First-principles data

When ScIn3S6 (R3) is calculated with HSE06 hybrid DFT (remark: with a line 78% as strong at 145 cm⁻¹), the HSE06 main Raman peak position in the region above 50 cm⁻¹ is 225 cm⁻¹.